Simulation summary

| compound | symmetry | functional | remark | result |
|---|---|---|---|---|
| GaMoO3 | C2/c | r2SCAN+U | - | hole effective mass m_h* at 7° from the (100) normal 7.0 m₀; hole effective mass along [010] 7.5 m₀; hole effective mass at 7° from the c axis 14 m₀ |
| Rb7Au5H2 | Immm | r²SCAN | - | bare conduction-electron plasma energy E_p 2.04 eV; minimum unscreened ħω_p over polarizations 1.18 eV; position of the lowest plasmon resonance 1.69 eV; transparency bandwidth above the plasmon resonance 0.00 eV; total solar absorptance of an opaque surface 69 %; T_vis of a 10 nm film 94 % |
| TaSb3O8 | P1 | r2SCAN shifted to the HSE06 gap | - | photon energy at which the direct absorption coefficient reaches 1 μm⁻¹ 3.92 eV; calculated blueshift of the absorption onset from the bandgap 0.65 eV; photon energy at which the direct absorption coefficient reaches 10 μm⁻¹ 4.33 eV; direct absorption coefficient at 589 nm 0.00 per μm; maximum theoretical PV efficiency for a 0.5-micrometer-thick absorber (direct absorption only) 0.6 % |
| Sr2LaAg | P4mm | r²SCAN | - | shortest La–Ag bond length 3.26 Å; shortest Sr–Ag bond length 3.44 Å; Sr–Sr nearest-neighbor distance 3.94 Å |
| perovskite neodymium chromite | - | r2SCAN+U | - | electron band mass 1.10 m₀ |
| Sc7Mg2Co2 | Imm2 | r²SCAN | - | formation enthalpy -0.04 eV/atom |
| Ag5AuF4 | Cm | r²SCAN | - | bulk modulus B 77 GPa |
| C10H20Br2GeS4 | P2/c | HSE | - | calculated E_g (direct) 4.06 eV; bandgap calculated with spin–orbit coupling (SOC) 3.67 eV |
| HfZr2NiCu2Al3 | Amm2 | r²SCAN | - | mean atomic volume 16.1 Å3/atom |
| FrVCl3 | P63/mmc | r2SCAN+U+rVV10 | - | energy above the convex hull 0.0 meV atom⁻¹; theoretical density 4.55 g/cm^3; spin-orbit-corrected formation energy per atom -1.955 eV/atom |
| Ba4SrH10 | R-3m | r²SCAN | - | mean atomic volume 20.3 Å3/atom |
| Bi2CuO3(SO4) | C2/c | r2SCAN+U | - | energy above the convex hull 0.0 meV atom⁻¹; theoretical density 6.90 g/cm^3; spin-orbit-corrected formation energy per atom -1.359 eV/atom |
| BaHgSnS4 | Pnn2 | r2SCAN+rVV10 | - | shortest Sn–S bond length 2.35 Å; shortest Hg–S bond length 2.39 Å; shortest Ba–S bond length 3.21 Å |
| CHAgO2 | Pccn | r2SCAN+rVV10 | - | average Bader volume of Ag 18.8 Å³; average Bader volume of H 5.3 Å³; average Bader volume of C 5.5 Å³; average Bader volume of O 13.6 Å³ |
| Rh3Pt3Zn2 | Pmmm | r²SCAN | - | formation enthalpy -0.27 eV/atom |
| NiGa5 | I4/mcm | r²SCAN | - | perceptual lightness L* 88; colour parameter a* 0.00; b* coordinate in CIELAB colour space 1; C* 1 |
| Cu2FeTi3(PO4)6 | P1 | r2SCAN+U | - | Cu 3d PDOS per atom integrated over occupied states 9.5; DOS-weighted average of E − E_F over occupied Cu 3d states -2.89 eV; Fe 3d PDOS per atom integrated over occupied states 5.6; DOS-weighted average of E − E_F over occupied Fe 3d states -7.27 eV; Ti 3d PDOS per atom integrated over occupied states 1.9; DOS-weighted average of E − E_F over occupied Ti 3d states -5.69 eV |
| LiMnVF6 | P42nm | r2SCAN+U | - | bulk modulus B 76 GPa |
| CaNiCuGa | R3m | r²SCAN | - | Drude plasma energy ħΩ_p 5.93 eV; √⟨v_F²⟩ 7.31 ×10⁵ m/s; resistivity–mean free path product (ρλ) 10.8 ×10⁻¹⁶ Ω m²; lowest Drude plasma frequency 3.31 eV; maximum plasma frequency 6.87 eV; product of resistivity and electron mean free path along the most favourable axis 8.25 ×10⁻¹⁶ Ω m² |
| Cu10Al7 | C2/m | r²SCAN | - | Drude plasma energy ħΩ_p 5.25 eV; √⟨v_F²⟩ 8.43 ×10⁵ m/s; resistivity–mean free path product (ρλ) 16.2 ×10⁻¹⁶ Ω m²; lowest Drude plasma frequency 4.26 eV; maximum plasma frequency 5.99 eV; product of resistivity and electron mean free path along the most favourable axis 12.6 ×10⁻¹⁶ Ω m² |
| AgAu6Al2 | Amm2 | r²SCAN | - | electronic DOS at the Fermi energy 0.22 per eV per atom |
| TbRh2Si2 | I4/mmm | r²SCAN | - | bulk modulus B 166 GPa |
| DyRh3B | Pm-3m | r²SCAN | metallic, and in good metals electrons carry most of the heat | Pugh ratio (K/G) 2.09; longitudinal sound velocity 5.40 km s⁻¹; transverse acoustic velocity 2.92 km s⁻¹; Debye sound velocity v_D 3.26 km s⁻¹; θ_D 398 K; minimal lattice thermal conductivity (k_min) 1.1 W/(m·K) |
| Tl2LaNpS4 | P2/m | r2SCAN+rVV10 | - | mean atomic volume 28.0 Å3/atom |
| Cs3Pa3ZrTe8 | R-3m | r2SCAN+rVV10 | - | shortest Zr–Te bond length 3.00 Å; shortest Pa–Te bond length 3.11 Å; shortest Cs–Te bond length 3.73 Å |
| NaCoMnSe3 | P21/m | r2SCAN shifted to the HSE06 gap | - | calculated blueshift of the absorption onset from the bandgap 0.54 eV; photon energy at which the direct absorption coefficient reaches 10 μm⁻¹ 1.14 eV; direct absorption coefficient at 589 nm 26 per μm; maximum theoretical PV efficiency for a 0.5-micrometer-thick absorber (direct absorption only) 11.2 % |
| Ti5Ta2Nb2 | P-1 | r²SCAN | - | 24 component of the elastic stiffness tensor in Voigt notation 0.5 GPa; 25 component of the elastic stiffness tensor in Voigt notation 12.2 GPa; 26 component of the elastic stiffness tensor in Voigt notation -3.6 GPa; 34 component of the elastic stiffness tensor in Voigt notation 12.6 GPa; 35 component of the elastic stiffness tensor in Voigt notation -0.8 GPa; 36 component of the elastic stiffness tensor in Voigt notation -3.1 GPa |
| KFeCr2O8 | C2/m | r2SCAN+U | - | bulk modulus B 32 GPa |
| ReMnIr6 | P4/mmm | r²SCAN | - | Re-5d N(E_F) per eV per Re atom 0.72; Mn-3d N(E_F) per eV per Mn atom 0.37; Ir-5d N(E_F) per eV per Ir atom 0.56 |
| SrHgGeS4 | Ama2 | r2SCAN+rVV10 | - | DOS-weighted average of E − E_VBM over occupied S 3p states -2.25 eV |
| La6Fe2Au | Immm | r²SCAN | - | ⟨q_Bader⟩(La) 0.76 e; ⟨q_Bader⟩(Fe) -1.27 e; ⟨q_Bader⟩(Au) -2.00 e |
| Cs2NaVCl6 | Fm-3m | r2SCAN+U+rVV10 | - | bulk modulus B 27 GPa |